Calculated properties

* Ta adatom on Rh(100): r2SCAN+rVV10 (remark: the adatom is metastable, as it's lower once it enters or rearranges the surface; the program warned about an electronic state) energy change for site exchange with a surface atom -0.721 eV